Q: What does r2SCAN on HSE06 geometries give for N on O's site next to a vacancy of O in HfO2 (Pca21) (charge 0, spin 1/2, on the O site with 3 Hf at a mean 2.10 Å and the O site with 4 Hf at a mean 2.18 Å, about C1 symmetry, nucleus: Hf with 5 O at 2.03 to 2.24 Å and 1 N at 2.07 Å, 3.94 Å from the atom with the most spin) (remark: hardly checked against measurements for such a metal; the electron may be partly the host's own; the orbital term is left out, and may be large; the isotropic part lacks core polarization)?
A: The isotropic ¹⁷⁷Hf hyperfine coupling a is 30.4 MHz and the axial ¹⁷⁷Hf hyperfine coupling b (A∥ = a + 2b) is 5.53 MHz.